Computed values

Task: estimate the DFT-HSE06 result for ordered Cd0.75Zn0.25Se (P-43m).
Answer: theoretical smallest valence-to-conduction band separation at the same k-point 1.70 eV